Formula; Symmetry; System; Method; Remark; Result
Ru₂Cr; C2/m; -; GGA-PBEsol; -; "density of states within about 0.2 eV of the Fermi energy 1.023 states/eV per atom; isotropic shear modulus μ (Hill approximation) 158.5 GPa; Hill-averaged Young's modulus 407.4 GPa; isotropic Poisson ratio (VRH) 0.285; longitudinal sound velocity vl (polycrystalline) 6.908 km s⁻¹; shear sound speed (polycrystalline) 3.786 km s⁻¹"
Heusler Ru₂TiSi(110) surface; -; film 18.9 angstroms in thickness; HSE06; -; density of states within about 0.2 eV of the Fermi energy 0.155 states/eV per atom
AgIn4; I4/mmm; (110) surface, 4.6 Å film; LDA; doubtful; density of states within about 0.2 eV of the Fermi energy 0.529 states/eV per atom
LaRhGe; C2/m; (110) surface, 8.2 Å film; r²SCAN; -; density of states within about 0.2 eV of the Fermi energy 0.792 states/eV per atom
NiPtCoSi₃(112̄0) surface; R3m; film 5.6 angstroms in thickness; r²SCAN; doubtful: the cells may differ in a second way, such as a distortion that only some of them made, so their differences needn't come from the stated change; density of states within about 0.2 eV of the Fermi energy 0.589 states/eV per atom
In₄CuPd₅(110) surface; P4/mmm; film 4.5 angstroms in thickness; GGA-PBEsol; -; density of states within about 0.2 eV of the Fermi energy 0.522 states/eV per atom
La₃Sb(111) surface; Pm3̄m; film 8.5 angstroms in thickness; r²SCAN; -; density of states within about 0.2 eV of the Fermi energy 1.389 states/eV per atom
AlCu₃Ti₂(100) surface; Cmmm; film 6.2 angstroms in thickness; BEEF-vdW; -; "density of states within about 0.2 eV of the Fermi energy 0.883 states/eV per atom; degree of spin polarisation around EF 22.99 %; largest local spin magnetic moment μ_spin 0.812 Bohr magnetons"
AuO(001) surface; C2/c; film 7.7 angstroms in thickness; r²SCAN; -; density of states within about 0.2 eV of the Fermi energy 0.738 states/eV per atom
Al₄Cu(110) surface; I4/mmm; film 6.0 angstroms in thickness; LDA; doubtful; density of states within about 0.2 eV of the Fermi energy 0.448 states/eV per atom
TaHfS₃Se; Pm; 2D form, 2-layer-thick film; HSE06+D3(BJ); -; density of states within about 0.2 eV of the Fermi energy 0.311 states/eV per atom
AlBiS2; P2/c; (001) surface, 11.8 Å film; TASK; -; density of states within about 0.2 eV of the Fermi energy 0.143 states/eV per atom
NiPtFe₂(112̄0) surface; R3̄m; film 6.5 angstroms in thickness; r²SCAN; -; "density of states within about 0.2 eV of the Fermi energy 0.769 states/eV per atom; degree of spin polarisation around EF -62.20 %; largest local spin magnetic moment μ_spin 3.307 Bohr magnetons"
Y₅LaAs₆(010) surface; C2/m; film 12.3 angstroms in thickness; GGA-PBEsol; -; density of states within about 0.2 eV of the Fermi energy 0.286 states/eV per atom
Sn₂Pt(010) surface; P2₁/c; film 9.9 angstroms in thickness; HISS; doubtful; density of states within about 0.2 eV of the Fermi energy 0.375 states/eV per atom
CaAg4P2; P42/mnm; (001) surface, 8.2 Å film; GGA-PBEsol; -; density of states within about 0.2 eV of the Fermi energy 0.358 states/eV per atom
Rh₂BaSb(112̄0) surface; R3̄m; film 9.0 angstroms in thickness; v2-sregTM; -; density of states within about 0.2 eV of the Fermi energy 0.488 states/eV per atom
PtNi; -; (001)-oriented slab, approx. thickness 8 Å, Ru instead of the outermost Ni; HSE06; doubtful: the cells may be in different spin or electronic states, so their differences needn't come from the stated change; "density of states within about 0.2 eV of the Fermi energy 0.509 states/eV per atom; degree of spin polarisation around EF -42.48 %; largest local spin magnetic moment μ_spin 2.285 Bohr magnetons"
Y₃GeTe₂(112̄0) surface; P3̄m1; film 8.5 angstroms in thickness; SCAN+rVV10; -; density of states within about 0.2 eV of the Fermi energy 0.495 states/eV per atom
ZnZr₃N(110) surface; Cmcm; film 12.7 angstroms in thickness; r²SCAN; -; density of states within about 0.2 eV of the Fermi energy 0.846 states/eV per atom
InZr₂(001) surface; C2/m; film 20.7 angstroms in thickness; HSE06; -; density of states within about 0.2 eV of the Fermi energy 0.643 states/eV per atom
Rh₂MoTi₃(110) surface; P4/mmm; film 4.4 angstroms in thickness; GGA-PBEsol; doubtful; density of states within about 0.2 eV of the Fermi energy 1.213 states/eV per atom
Ru₂Ag₃LiO₆(010) surface; C2/m; film 4.4 angstroms in thickness; GGA-PBEsol; -; "density of states within about 0.2 eV of the Fermi energy 0.327 states/eV per atom; degree of spin polarisation around EF 23.00 %; largest local spin magnetic moment μ_spin 0.344 Bohr magnetons"
TiRh2Al3; P4/mmm; (110) surface, 8.3 Å film; r²SCAN; -; density of states within about 0.2 eV of the Fermi energy 0.610 states/eV per atom
RhIr₅; Amm2; -; r²SCAN; -; density of states within about 0.2 eV of the Fermi energy 1.187 states/eV per atom
CrTaC2; P4/mmm; (110) surface, 8.6 Å film; v2-sregTM; -; "density of states within about 0.2 eV of the Fermi energy 0.568 states/eV per atom; degree of spin polarisation around EF 55.11 %; largest local spin magnetic moment μ_spin 2.167 Bohr magnetons"
Ta₂La₂O₅Se₂(101) surface; I4/mmm; film 4.0 angstroms in thickness; r²SCAN; -; density of states within about 0.2 eV of the Fermi energy 0.692 states/eV per atom
In₂Au₄Sb(112̄0) surface; R3̄m; film 3.6 angstroms in thickness; r²SCAN; -; density of states within about 0.2 eV of the Fermi energy 0.460 states/eV per atom
Zn₃CaGe₂(001) surface; C2/m; film 13.5 angstroms in thickness; HSE06; -; density of states within about 0.2 eV of the Fermi energy 0.219 states/eV per atom
AlInPd₂(110) surface; P4/mmm; film 17.3 angstroms in thickness; MVS; -; density of states within about 0.2 eV of the Fermi energy 0.322 states/eV per atom
ZnNiBe₆(112̄0) surface; R3̄m; film 3.7 angstroms in thickness; HSE06; -; density of states within about 0.2 eV of the Fermi energy 0.292 states/eV per atom
AuPd₂Ca₃(010) surface; Cmmm; film 14.8 angstroms in thickness; MS-B86bl; doubtful; density of states within about 0.2 eV of the Fermi energy 0.360 states/eV per atom